K-Li-Bi compound KLi2Bi in R-3m by r2SCAN0 -> calculated smallest direct gap 1.561 eV